compound & space group & case & functional & remark & result \\
\hline
surface reaction SiF2I2* → SiFI2* + F* on the Si-terminated MnP-type RhSi(011) surface (axes b < a < c) & - & - & optB88-vdW//rev-vdW-DF2 & the same calculation in rev-vdW-DF2 missed its lab check; the path may rise further; only an estimate, as no saddle converged; further bonds break past the saddle & forward activation barrier from the adsorbed reactant 0.13 eV; transition-state energy referenced to the vapor-phase reactant -0.63 eV \\
cubic GaSb & No. 216 & N solute atom at an Sb lattice site, coherent TB on (111),, twinned by rotation, not reflection, net charge 0 & PBEsol on r2SCAN geometries & not checked against measurements & segregation energy at the site closest to the fault plane (negative = bound) 0.003 eV; segregation energy at the lowest-energy site near the fault (negative = bound) -0.002 eV \\
aqueous reaction H3PO4 + Si(OH)3(OSi(OH)2(OSi(OH)3)) → Si(OH)2(OSi(OH)3)(OP(O)(OH)2) + Si(OH)4 & - & 1 molar in pure water, molecules treated as undissociated, explicit solvent omitted & DLPNO-CCSD(T)/CBS//B3LYP-D4 plus ωB97M-V/SMD solvation & checked against only a few measurements & Δ_rG(25 °C) 0.6 kJ mol⁻¹ \\
gaseous WOI3 & - & N2 bath gas at 100 Pa, reactant at 10 Pa & unimolecular rate theory on ωB97M(2)//PBE0-D3(BJ) & the same calculation in ωB97M-V missed its lab check on main-group rates & log10 of the upper limit to the total single-step unimolecular decomposition rate in s⁻¹ at 100 °C -18.9; log10 of the upper limit to the total single-step unimolecular decomposition rate in s⁻¹ at 200 °C -11.9; log10 of the upper limit to the total single-step unimolecular decomposition rate in s⁻¹ at 300 °C -7.6; log10 of the upper limit to the total single-step unimolecular decomposition rate in s⁻¹ at 400 °C -4.6; temperature for an upper-limit total one-step unimolecular decomposition rate of 0.01 s⁻¹ 530 °C \\
Si-terminated (112) slab of tetragonal MoSi2 with Ti substituted at one Si site 4.4 Å below the surface & - & - & BEEF-vdW on rescaled rev-vdW-DF2 geometries & the same calculation in rev-vdW-DF2 missed its lab check on pure metals & Ti_Si defect formation energy with chemical potentials from solid Ti and solid Si 0.63 eV \\
a-In2O3 & - & In atom (neighbours O at 2.02, 2.10, 2.14 and 2.22 Å; H at 1.82 Å; nearest metal In at 3.23 Å; 1.82 Å from the defect) at interstitial H (charge -1; as H on metal; nearest metals In at 1.8 Å, In at 1.9 Å, In at 3.2 Å, In at 3.3 Å and In at 3.4 Å) & LAK ΔSCF on r2SCAN geometries & not checked against measurements; a learned potential made the glass; usually not the lowest form at this charge; includes a lasting rearrangement of the glass; without the cell's charged background, about 0.2 eV higher per unit of positive charge & In 3d core-level binding energy shift relative to the In average in the defect-free film -0.18 eV \\
gas-phase dissociation MoO2Cl(NEt2)⁻ → MoOCl(NEt2)⁻ + O & - & - & ωB97M-V//ωB97X-D3(BJ) & not checked against measurements & energy of dissociation at 0 K 6.65 eV \\
β-Si3N4(0001) with 6.0 OH and 6.0 NH per nm² & - & reaction Ru(PhEt)(Et-chd) → RuC8H12(H)* + C8H10* (addition of the surface's N-H to its Et-chd ligand and its Ru, with what it took from the surface in brackets, in which further bonds part too; Ru(PhEt)(Et-chd) = (1-ethyl-1,4-cyclohexadiene)(ethylbenzene)ruthenium), 1.50 nm² cell & r2SCAN+rVV10 & this method missed its lab check on barriers; a higher saddle may lie on the way; a lower path may exist; a spin crossing wasn't calculated; the slab has a lower form & E_a from the adsorbed state 2.50 eV; transition-state level, with the zero of energy at the separated reactants 1.59 eV \\
bimolecular oxidative-addition reaction between RuCl4(g) and H2(g) producing RuH2Cl4(g) & - & - & ωB97X-D3(BJ) & - & length of the reacting H–H bond in the second reactant 0.76 Å; order of the reacting hydrogen-hydrogen bond in the second reactant from Mayer analysis 1.00 \\
Ru(chd)(CO)3 adsorbed on Ru(0001) precovered with 7.5 CO per nm² & - & 1.59 nm² cell, chd: 1,3-cyclohexadiene & optB88-vdW//rev-vdW-DF2 & the same calculation in rev-vdW-DF2 missed its lab check on clean surfaces & adsorption energy, with more negative values meaning stronger binding -3.03 eV; ΔE_ads relative to the clean surface (positive = weaker adsorption) 0.41 eV \\
gas-phase reaction Y(OtBu)3 → Y(OH)(OtBu)2 + Me2C=CH2 & - & - & r2SCAN-D4//PBE0-D3(BJ) & not checked against measurements & reaction enthalpy ΔH_r at T = 298 K 68.4 kJ mol⁻¹ \\
cubic Al2Y & No. 227 & 0.2 at% Y above stoichiometry & r2SCAN + transition-state theory with r2SCAN vibrations & this method missed its lab check on diffusion in compounds; a lower path may exist & diffusion activation energy Q of Al for net transport, not tracer diffusion, at 300 °C 1.98 eV; log10 of the mass-transport (non-tracer) diffusion coefficient of Al in cm²/s at 100 °C -29.2; log10 of the mass-transport (non-tracer) diffusion coefficient of Al in cm²/s at 300 °C -19.8; log10 of the mass-transport (non-tracer) diffusion coefficient of Al in cm²/s at 400 °C -17.2; frequency factor D_0 for net Al transport (not the tracer value) 0.004 cm²/s; diffusion activation volume of Al, net mass transport rather than tracer 0.70 atomic volumes \\
gas-phase reaction HfCpCl3 + Si(OCH3)(OSiH3)3 → Hf(CH3O)Cl3 + Si(OSiH3)3(cyclo[CHCHCHCHCH]) & - & second reactant: a molecular model of a methoxy group; surface modeled: silica & transition-state theory with Eckart tunneling on ωB97M-V//ωB97X-D3(BJ) & not checked against measurements; another of the model's groups binds in the highest saddle, which may lie too low & base-10 logarithm of the high-pressure-limit probability of reaction per collision at 100 °C -30.6; base-10 logarithm of the high-pressure-limit probability of reaction per collision at 200 °C -26.1; base-10 logarithm of the high-pressure-limit probability of reaction per collision at 300 °C -23.0; base-10 logarithm of the high-pressure-limit probability of reaction per collision at 400 °C -20.8 \\
α-cristobalite SiO2(101) with a single-silanol density of 4.9 nm⁻² & - & band of the antisymmetric C-H stretch of CH2 bonded to C and Si (mixed with the antisymmetric C-H stretch of CH2 bonded to two C; one mode per cell) at the reacting site after the step O-H* + Si(nPr)Cl3 → O-Si(nPr)Cl2* + HCl, A_cell = 1.6 nm² & rev-vdW-DF2 & the product may have lower forms & bond length averaged over the stretching bonds 1.107 Å \\
gas-phase ion-pair formation e⁻ + ZnMe(CH2tBu) → ZnMe⁻ + CH2tBu⁺ (rearranged) + e⁻ & - & - & PBE0-D3(BJ)//ωB97X-D3(BJ) & not checked against measurements & minimum energy thermochemically required for the reaction at 0 K 8.55 eV \\
Zn0.67Mg0.33O (wurtzite), La content 8.33% of cation sites, compensating cation vacancies 4.17% of cation sites & - & no applied stress, one SQS realization with cell contents Zn26Mg16La4O48 & HSE06 & not checked against measurements & basal-plane static dielectric constant at fixed strain 9.08; c-axis static dielectric constant, strain-clamped 11.14 \\